Simulation summary

| Formula | Case | Functional | Remark | Result |
|---|---|---|---|---|
| silanol-terminated SiO₂(101) in the α-cristobalite structure, αOH = 4.9 OH/nm² (single silanols only) | reaction O-AlCl2* + H2O → O-AlCl(OH)* + HCl (co-reactant's ligand exchange; following O-H* + AlCl3 → O-AlCl2* + HCl; the grafted Al is bonded to one O and one OH of the surface), 1.63 nm² cell | transition-state theory on r2SCAN+rVV10 | this method missed its lab check on barriers; a higher saddle may lie on the way; the products lie above the transition state | log10 of the rate constant of crossing the barrier in s⁻¹ (from the adsorbed state, 400 °C) 4.2 |
| a-Ta₂O₅ with 4.7 OH/nm² | reaction O-H* + TaCl5 → O-TaCl4* + HCl (first ligand exchange), 1.27 nm² cell | transition-state theory on ωB97M-V//r2SCAN+rVV10 | r2SCAN+rVV10 missed its lab check on barriers; one patch of a glass that a learned potential made; other bonds change too; the products lie above the transition state | log10 of the rate constant of crossing the barrier in s⁻¹ (from the adsorbed state, 100 °C) 6.1; log10 of the rate constant of crossing the barrier in s⁻¹ (from the adsorbed state, 200 °C) 7.7; log10 of the rate constant of crossing the barrier in s⁻¹ (from the adsorbed state, 300 °C) 8.8; log10 of the rate constant of crossing the barrier in s⁻¹ (from the adsorbed state, 400 °C) 9.5 |
| a-HfO₂ surface, F surface density 6.7 nm⁻² | ligand transfer F* + Zn(C2H5)2 → C2H5* + ZnF(C2H5), which hands C2H5 to a top Hf atom (originally bonded to 5 F and 1 O), 1.19 nm² cell | transition-state theory on rev-vdW-DF2//r2SCAN+rVV10 | r2SCAN+rVV10 missed its lab check on barriers; a higher saddle may lie on the way; one patch of a glass that a learned potential made; the barrier may be largely the molecule's release from another site; the products lie above the transition state; the surface is metastable, as it has a lower form | log10 of the rate constant of crossing the barrier in s⁻¹ (from the adsorbed state, 150 °C) -2.0; log10 of the rate constant of crossing the barrier in s⁻¹ (from the adsorbed state, 250 °C) 0.7; log10 of the rate constant of crossing the barrier in s⁻¹ (from the adsorbed state, 350 °C) 2.5 |
| Si(100)-(2×1), with one H on each dimer atom | reaction Si-H* + Hf(OMe)4 → Si-Hf(OMe)3* + MeOH (ligand exchange on a hydrogen-ended surface), 1.18 nm² cell | transition-state theory on HSE06-D3(BJ)//r2SCAN+rVV10 | not checked against measurements; the products lie above the transition state | log10 of the rate constant of crossing the barrier in s⁻¹ (from the adsorbed state, 100 °C) -1.7; log10 of the rate constant of crossing the barrier in s⁻¹ (from the adsorbed state, 200 °C) 1.4; log10 of the rate constant of crossing the barrier in s⁻¹ (from the adsorbed state, 300 °C) 3.4; log10 of the rate constant of crossing the barrier in s⁻¹ (from the adsorbed state, 400 °C) 4.8 |
| otherwise H-covered Si(001)-2×1, with its top three layers of Ge | reaction Cl* + H* → HCl(g) (recombinative desorption; both atoms leave one Ge atom) with both atoms from the first of two neighbouring top atoms that aren't dimerised (GeH-Cl and GeH-H), 2.36 nm² cell | transition-state theory on r2SCAN+rVV10 | this method missed its lab check on barriers | log10 of the rate constant of crossing the barrier in s⁻¹ (400 °C) 0.6; log10 of the rate constant of crossing the barrier in s⁻¹ (600 °C) 3.7; log10 of the rate constant of crossing the barrier in s⁻¹ (800 °C) 5.6; log10 of the rate constant of crossing the barrier in s⁻¹ (1000 °C) 6.9 |
| biaxially strained (+3.0%) clean Si(001)-(2×1) | reaction As (second layer) + Si (top layer) → As (top layer) + Si (second layer) (direct exchange between the top two layers; the two bonded atoms swap places directly, with no adatom or vacancy to help), 2.51 nm² cell | transition-state theory on rev-vdW-DF2//r2SCAN+rVV10 | not checked against measurements; a bare dimer is flat rather than buckled in some state; a higher saddle may lie on the way; a structure isn't fully relaxed; its electronic state is in doubt; on this stretched face a flat dimer may be lower | log10 of the rate constant of crossing the barrier in s⁻¹ (400 °C) 4.5; log10 of the rate constant of crossing the barrier in s⁻¹ (600 °C) 6.5; log10 of the rate constant of crossing the barrier in s⁻¹ (800 °C) 7.7; log10 of the rate constant of crossing the barrier in s⁻¹ (1000 °C) 8.6 |
| otherwise H-passivated Si(001)-2×1 surface | reaction Cl* + H* → HCl(g) (recombinative desorption) at neighbouring atoms of two dimers in one row (Si-Cl and Sn-H), 2.36 nm² cell | transition-state theory on r2SCAN+rVV10 | this method missed its lab check on barriers; the products lie above the transition state; the saddle may be that of another motion | log10 of the rate constant of crossing the barrier in s⁻¹ (400 °C) -2.5; log10 of the rate constant of crossing the barrier in s⁻¹ (600 °C) 1.4; log10 of the rate constant of crossing the barrier in s⁻¹ (800 °C) 3.9; log10 of the rate constant of crossing the barrier in s⁻¹ (1000 °C) 5.6 |
| otherwise clean (10-10)-oriented GaN surface | reaction Ga(CH3)2* + H* → GaCH3* + CH4(g) (elimination from an adsorbed fragment; the group's CH3 leaves with the other site's H) at two bonded surface atoms (Ga-H and N-Ga(CH3)2), 1.32 nm² cell | transition-state theory on r2SCAN+rVV10 | not checked against measurements | log10 of the rate constant of crossing the barrier in s⁻¹ (700 °C) 1.8; log10 of the rate constant of crossing the barrier in s⁻¹ (900 °C) 3.8; log10 of the rate constant of crossing the barrier in s⁻¹ (1100 °C) 5.3 |
| AlN(10-10) passivated with NH₂ on Al and H on N, one on each top-layer atom | reaction N-AlEt2* + NH3 + NH3 → N-AlEt(NH2)* + C2H6 + NH3 (co-reactant's ligand exchange; following N-H* + AlEt3 → N-AlEt2* + C2H6; the grafted Al is bonded to one N and one NH2 of the surface), 0.93 nm² cell | transition-state theory on r2SCAN+rVV10 | this method missed its lab check on barriers; a higher saddle may lie on the way; a lower path may exist | log10 of the rate constant of crossing the barrier in s⁻¹ (from the adsorbed state, 100 °C) -11.8; log10 of the rate constant of crossing the barrier in s⁻¹ (from the adsorbed state, 200 °C) -7.1; log10 of the rate constant of crossing the barrier in s⁻¹ (from the adsorbed state, 300 °C) -4.1; log10 of the rate constant of crossing the barrier in s⁻¹ (from the adsorbed state, 400 °C) -2.0 |
| Mo(110) with 3.6 F/nm² on the terrace | etch step *MoF2 + *F → MoF3(g) (the Mo is an adatom, and takes F from the terrace), 1.12 nm² cell | transition-state theory on r2SCAN+rVV10 | not checked against measurements; the products lie above the transition state | log10 of the rate constant of crossing the barrier in s⁻¹ (25 °C) -1.0; log10 of the rate constant of crossing the barrier in s⁻¹ (250 °C) 5.0; log10 of the rate constant of crossing the barrier in s⁻¹ (600 °C) 8.2 |
| Si(001) 2×1 surface, H-terminated away from the reaction site, with one P atom immediately beneath the site | reaction Cl* + H* → HCl(g) (recombinative desorption) at neighbouring atoms of two dimers in one row (Si-Cl and Si-H), 2.36 nm² cell | transition-state theory on RPBE//r2SCAN+rVV10 | r2SCAN+rVV10 missed its lab check on barriers; the products lie above the transition state | log10 of the rate constant of crossing the barrier in s⁻¹ (400 °C) 1.1; log10 of the rate constant of crossing the barrier in s⁻¹ (600 °C) 3.9; log10 of the rate constant of crossing the barrier in s⁻¹ (800 °C) 5.7; log10 of the rate constant of crossing the barrier in s⁻¹ (1000 °C) 6.9 |
| otherwise clean Ge(001)-2×1 | reaction SiH2Cl* → SiH2* + Cl* (decomposition of an adsorbed fragment; the group's Cl moves to a surface Ge atom that is three or more bonds from its site, and its Si atom bonds to a surface Ge atom that is two bonds from its site) at the two atoms of one dimer (Ge-SiH2Cl and Ge-Cl), 2.56 nm² cell | transition-state theory on RPBE//r2SCAN+rVV10 | r2SCAN+rVV10 missed its lab check on barriers; a higher saddle may lie on the way; a state with two lone dangling bonds may have a lower, spin-polarized form; other bonds change too | log10 of the rate constant of crossing the barrier in s⁻¹ (300 °C) -0.2; log10 of the rate constant of crossing the barrier in s⁻¹ (400 °C) 1.7; log10 of the rate constant of crossing the barrier in s⁻¹ (500 °C) 3.1 |
| clean Si(001)-(2×1) with one subsurface C atom just below the reaction site | reaction PH3(g) → PH2* + H* (dissociative adsorption) at the two atoms of one dimer (bare Si and bare Si), 2.36 nm² cell | transition-state theory on RPBE//r2SCAN+rVV10 | r2SCAN+rVV10 missed its lab check on barriers; the adsorbed state is at another site | log10 of the rate constant of crossing the barrier in s⁻¹ (from the adsorbed state, 400 °C) 7.5; log10 of the rate constant of crossing the barrier in s⁻¹ (from the adsorbed state, 600 °C) 8.6; log10 of the rate constant of crossing the barrier in s⁻¹ (from the adsorbed state, 800 °C) 9.2; log10 of the rate constant of crossing the barrier in s⁻¹ (from the adsorbed state, 1000 °C) 9.7 |
| a-InGaZnO₄ (6.9 OH/nm²) | reaction OH* + N2H4 → NHNH2* + H2O (surface group's replacement), 1.16 nm² cell | transition-state theory on rev-vdW-DF2//r2SCAN+rVV10 | not checked against measurements; a higher saddle may lie on the way; one patch of a glass that a learned potential made; the barrier may be largely the molecule's release from another site; the products lie above the transition state | log10 of the rate constant of crossing the barrier in s⁻¹ (from the adsorbed state, 400 °C) 6.6 |
| H-terminated Ge(110) except at the reaction site | reaction Cl* + H* → HCl(g) (recombinative desorption) at two bonded surface atoms (Ge-Cl and Sn-H), 1.36 nm² cell | transition-state theory on HSE06-D3(BJ)//r2SCAN+rVV10 | r2SCAN+rVV10 missed its lab check on barriers | log10 of the rate constant of crossing the barrier in s⁻¹ (300 °C) -2.5; log10 of the rate constant of crossing the barrier in s⁻¹ (400 °C) -0.2; log10 of the rate constant of crossing the barrier in s⁻¹ (500 °C) 1.6 |
| β-Si₃N₄(0001) surface with 6.0 NH₂ groups and 6.0 NH groups per nm² | etch step (*N)2(*NH)GeF + HF(g) + H2O(g) → (*N)2GeF2···*NH2 + H2O(g) (HF adding across the Ge-N back bond (to *NH), with H2O as the proton's relay; Ge in place of the reacting Si atom), 1.50 nm² cell | transition-state theory on HSE06-D3(BJ)//r2SCAN+rVV10 with a CCSD(T) cluster correction | r2SCAN+rVV10 missed its lab check on barriers | log10 of the rate constant of crossing the barrier in s⁻¹ (from the adsorbed state, 25 °C) -9.4; log10 of the rate constant of crossing the barrier in s⁻¹ (from the adsorbed state, 250 °C) -0.3; log10 of the rate constant of crossing the barrier in s⁻¹ (from the adsorbed state, 600 °C) 4.5 |
| hydroxylated α-Al2O3(0001), with 15.3 bridging OH per nm² | reaction O-H* + AlBr3 → O-AlBr2* + HBr (first ligand exchange), 1.37 nm² cell | transition-state theory on ωB97M-V//r2SCAN+rVV10 | r2SCAN+rVV10 missed its lab check on barriers; the products lie above the transition state | log10 of the rate constant of crossing the barrier in s⁻¹ (from the adsorbed state, 100 °C) -2.0; log10 of the rate constant of crossing the barrier in s⁻¹ (from the adsorbed state, 200 °C) 1.2; log10 of the rate constant of crossing the barrier in s⁻¹ (from the adsorbed state, 300 °C) 3.3; log10 of the rate constant of crossing the barrier in s⁻¹ (from the adsorbed state, 400 °C) 4.8 |
| Al(111) with 0.9 I per nm² on its terrace | etch step *AlI2 + *I → AlI3(g) (the Al is an adatom, and takes I from the terrace), 1.10 nm² cell | transition-state theory on RPBE//r2SCAN+rVV10 | not checked against measurements; a higher saddle may lie on the way; the products lie above the transition state | log10 of the rate constant of crossing the barrier in s⁻¹ (25 °C) 11.3; log10 of the rate constant of crossing the barrier in s⁻¹ (250 °C) 11.7; log10 of the rate constant of crossing the barrier in s⁻¹ (600 °C) 11.9 |
| monolayer h-BN | reaction HfCl4 → HfCl3* + Cl* (dissociative adsorption), 1.35 nm² cell | transition-state theory on rev-vdW-DF2//r2SCAN+rVV10 | r2SCAN+rVV10 missed its lab check on barriers; the saddle may be that of another motion | log10 of the rate constant of crossing the barrier in s⁻¹ (from the adsorbed state, 300 °C) -11.0; log10 of the rate constant of crossing the barrier in s⁻¹ (from the adsorbed state, 400 °C) -7.7 |
| Ti(0001) with 0.8 F per nm² on its terrace | etch step *TiF + *F → TiF2(g) (the Ti is an adatom, and takes F from the terrace), 1.19 nm² cell | transition-state theory on r2SCAN+rVV10 | not checked against measurements; a higher saddle may lie on the way; r2SCAN+rVV10's magnetism here may be an artefact; the products lie above the transition state | log10 of the rate constant of crossing the barrier in s⁻¹ (25 °C) 2.9; log10 of the rate constant of crossing the barrier in s⁻¹ (250 °C) 7.3; log10 of the rate constant of crossing the barrier in s⁻¹ (600 °C) 9.6 |
| biaxially strained (+3.0%) clean Si(001)-(2×1) | reaction Ga (adatom) + Si (top layer) → Ga (top layer) + Si (adatom) (an adatom's exchange into the top layer), 2.51 nm² cell | transition-state theory on HSE06-D3(BJ)//r2SCAN+rVV10 | not checked against measurements; a bare dimer is flat rather than buckled in some state; on this stretched face a flat dimer may be lower | log10 of the rate constant of crossing the barrier in s⁻¹ (400 °C) 1.4; log10 of the rate constant of crossing the barrier in s⁻¹ (600 °C) 3.9; log10 of the rate constant of crossing the barrier in s⁻¹ (800 °C) 5.5; log10 of the rate constant of crossing the barrier in s⁻¹ (1000 °C) 6.7 |
| hydroxylated β-Ga2O3(010), with 5.8 terminal OH and 5.8 bridging OH per nm² | reaction O-H* + SnI4 → O-SnI3* + HI (first ligand exchange), 1.37 nm² cell | transition-state theory on r2SCAN+rVV10 | this method missed its lab check on barriers; a higher saddle may lie on the way; the products lie above the transition state | log10 of the rate constant of crossing the barrier in s⁻¹ (from an intermediate, 100 °C) 1.8; log10 of the rate constant of crossing the barrier in s⁻¹ (from an intermediate, 200 °C) 4.2; log10 of the rate constant of crossing the barrier in s⁻¹ (from an intermediate, 300 °C) 5.8; log10 of the rate constant of crossing the barrier in s⁻¹ (from an intermediate, 400 °C) 6.9 |
| Al₀.₅Ga₀.₅N(10-10) clean surface | reaction NH3(g) → NH2* + H* (dissociative adsorption; NH2 goes to the Ga atom and H to the N atom) at two bonded surface atoms (bare Ga and bare N), 1.27 nm² cell | transition-state theory on rev-vdW-DF2//r2SCAN+rVV10 | r2SCAN+rVV10 missed its lab check on barriers; one random arrangement of the alloy; the adsorbed state is at another site | log10 of the rate constant of crossing the barrier in s⁻¹ (from the adsorbed state, 700 °C) 7.9; log10 of the rate constant of crossing the barrier in s⁻¹ (from the adsorbed state, 900 °C) 8.9; log10 of the rate constant of crossing the barrier in s⁻¹ (from the adsorbed state, 1100 °C) 9.6 |